Computed values

HSEsol gives HfZrP2I2 (Pm) (remark: doubtful: it includes the strain energy of another functional's geometry) an energy of mixing from ZrPI and HfPI in the P3m1 structure of -0.096 meV/atom.